| Compound | Case | Functional | Remark | ⁷¹Ga quadrupolar coupling constant C_Q [MHz] |
|---|---|---|---|---|
| amorphous gallium-zinc oxide (1:1 Ga:Zn) | Ga atom (bonded to 4 O; 3.35 Å from the defect) at an O vacancy holding two H (charge 0; as two H on metals; the missing O was bonded to 2 Ga and 1 Zn; nearest metals Ga at 1.8 Å, Zn at 2.0 Å, Zn at 3.0 Å, Zn at 3.1 Å and Ga at 3.2 Å) | LAK on r2SCAN geometries | such values missed their lab check; a learned potential made the glass; includes a lasting rearrangement of the glass | -18.2 |